CdHgZn2Te3Se (space group Pm, monoclinic); PBEsol+D3(BJ) (remark: doubtful: it includes the strain energy of another functional's geometry); ΔE_mix vs. Pm CdHgZn2Te4 and Pm CdHgZn2Se4 -3.479 meV/atom